Simulation summary

[GGA-PBEsol] tetragonal mercury indium aluminum telluride HgInAlTe4 (No. 82), uniaxial strain ε = +1.2% along [110]: average volume per atom = 32.9 A^3/atom